| Compound | Space group | Theory | Remark | ΔE_mix vs. Pmn21 TaVO5 and Pmn21 TaNbO5 [meV/atom] |
|---|---|---|---|---|
| Ta2NbVO10 | Pm, monoclinic | DFT-HSE06 | doubtful: it includes the strain energy of another functional's geometry | 3.013 |